DFT results

crystal	symmetry	system	method	net unpaired spin inside the atomic Voronoi polyhedron [electrons]
diamond cubic Si	Fd-3m	interstitial C next to interstitial N, charge 0, spin 1/2, about Cs symmetry, nucleus: Si with 1 C at 1.79 Å and 3 Si at 2.33 to 2.39 Å, 1.79 Å from the atom with the most spin	DD-PBE0 on HSE06 geometries	0.020